Simulation summary

Formula	Symmetry	Case	Functional	Remark	Result
monoclinic WTi3Si2Ta2	Pm	-	revTPSS	doubtful: it includes the strain energy of another functional's geometry	formation enthalpy -0.25 eV/atom
tetragonal LaSiGeTaO8	I-4m2	(100) in-plane biaxial strain of +1.5%	GGA-PBE	-	cell volume per atom 12.9 Å^3/atom
cubic potassium hexabromotellurate(IV) (K2TeBr6)	Fm-3m	under an applied pressure of 2 GPa	GGA-PBE	-	electron effective mass m* 0.32 m₀
hexagonal TiMoSi	P-62m	-	SevenNet-0 (machine-learned potential)	-	lowest optical-branch frequency at the BZ center (negative for an imaginary mode) 100.2 cm⁻¹
tetragonal CuFe7C2	P4/mmm	-1.5% biaxial (001) strain at constant perpendicular cell length	GGA-PBE	doubtful: it includes the strain energy of another functional's geometry	total energy per atom referenced to zero strain 53.87 meV atom⁻¹
Cu3O2Se	P-6m2	at 2.5 GPa	GGA-PBEsol	-	change in cell volume -2.138 %
SnPN3	Amm2	-	r²SCAN	-	electron effective mass m* 0.51 m₀
α-NaH2N	Fddd	ε_[001] = +3%, uniaxial	GGA-PBE	-	calculated min. direct gap 2.036 eV